First-principles data

GGA-PBEsol run on ScZnRhO4 [Imma, No. 74] finished: transverse speed of sound in a polycrystal = 3.072 km/s, elastic Debye temperature = 460.5 K
MACE-MPA-0+D3(BJ) (machine-learned potential) run on ordered Cs0.5Rb0.5K0.25Na0.75S [Fmm2, No. 42] finished: transverse speed of sound in a polycrystal = 1.281 km/s, elastic Debye temperature = 139.1 K
GGA-PBEsol run on Ti3ReAu2 [P4/mmm, No. 123] finished: transverse speed of sound in a polycrystal = 2.286 km/s, elastic Debye temperature = 303.0 K
PET-OMat-S (machine-learned potential) run on Ni6Ga4AlIn [I4/mmm, No. 139] finished: transverse speed of sound in a polycrystal = 2.384 km/s, elastic Debye temperature = 340.7 K
GGA-PBEsol run on GdYIr3Ga [R3m, No. 160] finished: transverse speed of sound in a polycrystal = 2.186 km/s, elastic Debye temperature = 280.8 K
DFT-LDA run on Nb6BiSb [Pm-3] finished: transverse speed of sound in a polycrystal = 2.869 km/s, elastic Debye temperature = 365.4 K, energy of mixing from Nb3Sb and Nb3Bi in the Pm-3n structure = 3.610 meV/atom
PET-MAD-S 1.6 (machine-learned potential) run on ordered Mg0.5Cd0.5Se0.75S0.25 [P1, No. 1] finished: transverse speed of sound in a polycrystal = 1.971 km/s, elastic Debye temperature = 222.5 K
HSE06 hybrid DFT run on VWRhPd [Pmmm, No. 47] finished: transverse speed of sound in a polycrystal = 3.293 km/s, elastic Debye temperature = 452.9 K
GGA-PBEsol run on CoAsTe [Pmn2_1, No. 31] finished: transverse speed of sound in a polycrystal = 3.144 km/s, elastic Debye temperature = 396.7 K
SevenNet-l3i5 (machine-learned potential) run on ordered Sr0.5Ca0.5Zn2Bi2 [C2/m, No. 12] finished: transverse speed of sound in a polycrystal = 1.031 km/s, elastic Debye temperature = 112.5 K
SOGGA run on SrMg2AsP [P3m1, No. 156], 1 + 1 superlattice finished: transverse speed of sound in a polycrystal = 3.424 km/s, elastic Debye temperature = 393.2 K
r2SCAN meta-GGA run on GdGa3O6 [C2/m, No. 12] finished: transverse speed of sound in a polycrystal = 3.192 km/s, elastic Debye temperature = 457.3 K
MACE-MPA-0+D3(BJ) (machine-learned potential) run on ordered Ba2Sn0.5Ge0.5Se0.5S3.5 [P1, No. 1] finished: transverse speed of sound in a polycrystal = 1.770 km/s, elastic Debye temperature = 192.9 K
PET-MAD-S 1.6 (machine-learned potential) run on ordered AlNb2Mo0.5W2.5 [Cm, No. 8] finished: transverse speed of sound in a polycrystal = 2.455 km/s, elastic Debye temperature = 323.3 K
GGA-PBEsol run on Ba3La2Y2O9 [R3, No. 146] finished: transverse speed of sound in a polycrystal = 2.636 km/s, elastic Debye temperature = 335.5 K
DFT-LDA run on ordered Rb0.5K0.5CdCl2Br [I4/mmm, No. 139] finished: transverse speed of sound in a polycrystal = 1.981 km/s, elastic Debye temperature = 216.9 K